Compound  System  Theory  Remark  Result
amorphous oxide of Ga and Zn in the atomic ratio 1:5  Zn atom (bonded to 4 O; to 3 O without the defect; 2.53 Å from the defect) at interstitial H (charge -1; as a hydroxyl; nearest metals Zn at 2.4 Å, Zn at 2.5 Å, Zn at 2.5 Å, Zn at 2.6 Å and Ga at 2.8 Å)  HSE06 on r²SCAN geometries  such values missed their lab check; a learned potential made the glass; metals trap two of the electrons, and in HSE06 such forms are almost never as stable as charge +1; includes a lasting rearrangement of the glass  ⁶⁷Zn C_Q 25.6 MHz
amorphous oxide of Ga and Zn in the atomic ratio 1:2  Zn atom (bonded to 4 O; 2.99 Å from the defect) at an O vacancy (charge +2; the missing O was bonded to 1 Ga and 2 Zn; nearest metals Zn at 2.4 Å, Ga at 2.4 Å, Zn at 3.0 Å, Zn at 3.2 Å and Zn at 3.5 Å)  LAK on r²SCAN geometries  such values missed their lab check; a learned potential made the glass  ⁶⁷Zn C_Q 35.1 MHz
amorphous In-Zn oxide (In:Zn = 1:3)  Zn atom (bonded to 4 O; 3.24 Å from the defect) at an O vacancy with one H 2.4 Å away (charge -1; as H on metal; the missing O was bonded to 1 In and 3 Zn; the metals nearest to the vacant site are In at 1.7 Å, Zn at 1.8 Å, Zn at 2.0 Å, Zn at 2.3 Å and In at 3.3 Å)  r²SCAN  such values missed their lab check; a learned potential made the glass; it may ionize in a larger cell; metals trap two of the electrons, and in HSE06 such forms are almost never as stable as charge +1; the sign means little, as η is near 1  ⁶⁷Zn C_Q 12.1 MHz; EFG asymmetry parameter η 0.92